DFT results

Ir(111), with a quarter layer of O in fcc hollows (2×2), surface O atom (bonded to Ir, and to C of the adsorbate; 0.8 Å above the adsorbate-free surface's top heavy atom) beside reacted CH2 (split into CH (on Ir and O) and H (on Ir)), coverage 0.98 per nm²; r2SCAN+rVV10 (remark: other products may be lower); bond distance R(O–Ir): 2.17 Å; d(O–C_ads): 1.25 Å